Calculated properties

We ran PBEsol on HSE06 geometries on a Ca dopant on a Si site in 4H-SiC (4H polytype, quasi-cubic silicon site, -1 charge state, spin-1/2, approximately Cs symmetry) and found that its sum of C atomic spin populations is 0.87 electrons, its sum of Ca atomic spin populations is 0.07 electrons and its sum of Si atomic spin populations is 0.06 electrons.